transition-state theory with Eckart tunneling on PW6B95-D3(BJ)//ωB97X-D3(BJ) gives the gas-phase metathesis [Ni(acac)2] + AlH$_3$ → [NiH(acac)] + AlH$_2$(acac) (acac: acetylacetonate) (remark: not checked against measurements; in ωB97M-V at 300 °C it's limited by collisions, so only an upper bound; a ground state's spin is unsure; overstated, as the saddle lies below the reactants) a log₁₀[k$_∞$(100 °C)/(cm³ molec⁻¹ s⁻¹)] of -9.4, a log₁₀[k$_∞$(200 °C)/(cm³ molec⁻¹ s⁻¹)] of -9.3, a log₁₀[k$_∞$(300 °C)/(cm³ molec⁻¹ s⁻¹)] of -9.3 and a log₁₀[k$_∞$(400 °C)/(cm³ molec⁻¹ s⁻¹)] of -9.2. transition-state theory on HSE06-D3(BJ)//r2SCAN+rVV10 predicts that the reaction O-H* + WF6 → O-WF5* + HF (first ligand exchange) on α-cristobalite SiO2(101) with 4.9 single silanols per nm² (1.63 nm² cell) (remark: r2SCAN+rVV10 missed its lab check on barriers) has a lg(k/s⁻¹), adsorbed state → TS, at 300 °C of 3.6 and a lg(k/s⁻¹), adsorbed state → TS, at 400 °C of 4.6. r2SCAN gives N on O's site in amorphous InGaZnO4 (cooled at 270 K/ps) (at an O site originally bonded to Ga at 1.87 Å, Zn at 2.03 Å, Zn at 2.05 Å, In at 2.26 Å) (remark: a learned potential made the glass; not checked against measurements, and a related check on crystals missed; a single hole may be bound too weakly; one site in one model) an effective correlation energy U_eff of -0.55 eV. ωB97M-V/SMD//B3LYP-D4 predicts that Cl⁻-mediated splitting of TaO(OH)$_2$-OTaO(OH)$_2$ (Ta$_2$O$_5$ model cluster) at its Ta–O bond under aqueous conditions (3 extra explicit H2O, [etchant] = 1 M, incoming ligand coordinates to the metal first) (remark: this method missed its lab check; includes the metal's uptake of water; the metal may hold too few waters; forms with a further bridge, which can be much lower, were left out) has a complexation free energy at 25 °C (reactant complex minus separated reactants) of -75.1 kJ mol⁻¹, an activation free energy from the separated reactants to the first transition state (Ta–Cl bond formation) at 25 °C of -44.7 kJ mol⁻¹, a ΔG of the intermediate vs. separated reactants (bond intact, new ligand other than H2O on the metal, 25 °C) of -67.4 kJ mol⁻¹, a Gibbs free energy change ΔG on going from the separated reactants to the second TS (Ta–O scission) at 25 °C of -19.7 kJ mol⁻¹ and a Gibbs energy ΔG of the post-reactive complex relative to the reactants at infinite separation (25 °C) of -30.5 kJ mol⁻¹. r2SCAN+rVV10 gives B$_2$H$_6$ on the 2×1 reconstructed Si(100) surface terminated by one H per dimer atom (not dissociated, surface concentration 0.85E14 cm-2) (remark: not checked against measurements) an adsorbate binding energy E$_b$ (more negative = stronger binding) of -0.18 eV. ωB97M-V//ωB97X-D3(BJ) gives the gas-phase dissociative ionization e⁻ + Bi(SiH3)2 → Bi(SiH3)⁺ + SiH3 + 2 e⁻ (remark: not checked against measurements) a thermochemical threshold at 0 K of 9.56 eV. r2SCAN gives heavily boron-doped 3C-SiC (F-43m, doping concentration 1.5×10²¹ cm⁻³, 3.12% C-site substitution) (periodically repeated neutral dopants, lattice constants fixed at the undoped r2SCAN values, no SOC) (remark: not checked against measurements) a band-unfolding weight on the Fermi surface of 61 %, a B band character at E$_F$ of 15 % and a percentage contribution of the replaced atom to the undoped band at the Fermi level of 2.3 %. r2SCAN+rVV10 gives a free-standing (110) film of 6 cation layers cut from tetragonal (P42/nmc) HfO2 (indexed on a 3.6 × 3.6 × 5.2 Å cell, with 1 HCl taken up on each face per 26 Å² cell) (remark: not checked against measurements; the film left that phase as it relaxed, and what it became depends on the search; sensitive to the arrangement of H; the k-mesh can miss a band edge) a mean IE of the two faces of 7.71 eV, an electron affinity E$_{vac}$ − E$_C$ (avg. of both sides) of 3.57 eV and a computed band gap (counting any surface states) of 4.13 eV. harmonic transition-state theory on RPBE//rev-vdW-DF2 gives IrH(PF$_3$)(ads) → IrH(ads) + PF$_3$(ads) on IrSi(011) with Si termination, axes b < a < c (remark: a much lower path may exist; only an estimate, as no saddle converged) a log10 k$_f$(200 °C) in s⁻¹ of -7.7, a log10 k$_f$(300 °C) in s⁻¹ of -4.2, a log10 k$_f$(400 °C) in s⁻¹ of -1.7 and a log10(k$_{rev}$/s⁻¹) at 300 °C, per site at unit coverages of 5.6. r2SCAN on HSE06 geometries predicts that Al$_{\mathrm{Si}}$ in hafnon (HfSiO$_4$) (charge 0, spin 1/2, about Cs symmetry, nucleus: O with 1 Al at 1.82 Å and 2 Hf at 2.20 to 2.35 Å, with the most spin) (remark: a lower, rearranged state exists; in a test radical the isotropic part was over 25% off the all-electron value) has an isotropic hyperfine parameter a for ¹⁷O of -80.2 MHz and a ¹⁷O anisotropic hfi parameter (A∥ − a)/2 of -102 MHz. RPBE predicts that a 3-atom Pt cluster on Ru(0001), with a full layer of H in fcc hollows (most stable structure found, including reactions with the surface) (remark: the same calculation in r2SCAN+rVV10 missed its lab check; it reacts with the surface, and a lower structure may well be missing) has an E$_b$ = [n E$_{adatom}$/slab − E$_{cluster}$/slab − (n − 1) E$_{slab}$]/n of 0.66 eV, an energy per metal atom referenced to the bulk phase of the metal of 0.41 eV and a mean adsorption energy per atom relative to free atoms (positive = exothermic) of 4.42 eV. CCSD(T)//ωB97X-D3(BJ) predicts that the splitting of a free BF(OH$_2$) molecule into neutral B(OH$_2$) and F fragments (remark: not checked against measurements; the neutral has a lower form) has a ΔE$_{diss}$(0 K) of 7.65 eV. rev-vdW-DF2 predicts that the reaction CH2CHCO* + O* → CH2CCO* + OH* on Rh(111) (remark: not checked against measurements) has a ΔE$_r$ (each adsorbed species calculated separately) of 0.50 eV. harmonic transition-state theory on rev-vdW-DF2 predicts that SiH$_2$I$_2$* dissociation to SiH$_2$I* + I* at the (110) surface of molybdenum (remark: this method missed its lab check on barriers; it probably has a faster way to split; no saddle, as the path falls straight to the products; a reactant or product has no intact minimum; further bonds break past the saddle) has a log10(k$_{rev}$/s⁻¹) at 300 °C, per site at unit coverages of 9.1. a collision-limit estimate on ωB97M-V//PBE0-D3(BJ) predicts that the gas-phase reaction MoO(NEtMe)4 → MoO(NEtMe)3 + NEtMe (remark: not checked against measurements) has an upper limit of log10 k∞ (k∞ in s⁻¹) at 200 °C of 7.6, an upper limit of log10 k∞ (k∞ in s⁻¹) at 300 °C of 10.0 and an upper limit of log10 k∞ (k∞ in s⁻¹) at 400 °C of 11.7. rev-vdW-DF2 predicts that CH3CHNCH3 adsorbed on Ni/Si-terminated NiSi(111) (remark: this method missed its lab check) has an adsorption energy ΔE$_{ads}$ (exothermic negative) of -2.23 eV and a ΔE$_{form}$ with CH$_4$, NH$_3$ and H$_2$ gases as the energy reference of 1.23 eV.